K2SnF6 in P42/mnm / a symmetry test for piezoelectricity / magnitude of the longitudinal piezoelectric coefficient d33 along c 0.0 pC/N / max. k_t² 0.0 % / largest d33 over all crystal orientations 0.0 pC/N / maximum longitudinal piezoelectric constant e33 0.00 C/m2 / largest transverse piezoelectric stress coefficient e31,f of a film clamped in plane 0.00 C/m2 / piezoelectric voltage coefficient g33 along the direction of its maximum 0 mV m/N
Na2GeO3 in Cmc21 / r²SCAN, for one domain at 0 K / magnitude of the longitudinal piezoelectric coefficient d33 along c 14.3 pC/N
K2TcH9 in P-62m / r²SCAN, for one domain at 0 K / magnitude of the longitudinal piezoelectric coefficient d33 along c 0.0 pC/N
NaBe4TaO7 in F-43m / r²SCAN, for one domain at 0 K / magnitude of the longitudinal piezoelectric coefficient d33 along c 0.0 pC/N
TlBi3O4Br2 in Amm2 / r²SCAN, for one domain at 0 K / magnitude of the longitudinal piezoelectric coefficient d33 along c 15.1 pC/N
Al(HF2)F2 in Cccm / a symmetry test for piezoelectricity / magnitude of the longitudinal piezoelectric coefficient d33 along c 0.0 pC/N / highest electromechanical coupling k² of a plate in the thickness-longitudinal mode 0.0 % / maximum longitudinal piezoelectric charge constant 0.0 pC/N / maximum longitudinal piezoelectric stress coefficient e 0.00 C/m2 / peak longitudinal piezo voltage constant g 0 mV m/N / hydrostatic piezoelectric coefficient dh 0.0 pC/N
KI2O5F in P21 / r²SCAN+rVV10, for one domain at 0 K / magnitude of the longitudinal piezoelectric coefficient d33 along c 0.0 pC/N
α-PbO2-type MgH2 / a symmetry test for piezoelectricity / magnitude of the longitudinal piezoelectric coefficient d33 along c 0.0 pC/N / max. k_t² 0.0 % / largest d33 over all crystal orientations 0.0 pC/N / maximum longitudinal piezoelectric constant e33 0.00 C/m2 / largest transverse piezoelectric stress coefficient e31,f of a film clamped in plane 0.00 C/m2 / piezoelectric voltage coefficient g33 along the direction of its maximum 0 mV m/N
BaScO2(OH) in Pmc21 / r²SCAN, for one domain at 0 K / magnitude of the longitudinal piezoelectric coefficient d33 along c 15.1 pC/N
CsLi4BrCl4 in Amm2 / r²SCAN, for one domain at 0 K / magnitude of the longitudinal piezoelectric coefficient d33 along c 21.4 pC/N
huntite-type YGa3(BO3)4 / r²SCAN, for one domain at 0 K / magnitude of the longitudinal piezoelectric coefficient d33 along c 0.0 pC/N
NaZnPO4 in I-4 / PBEsol, for one domain at 0 K / magnitude of the longitudinal piezoelectric coefficient d33 along c 0.0 pC/N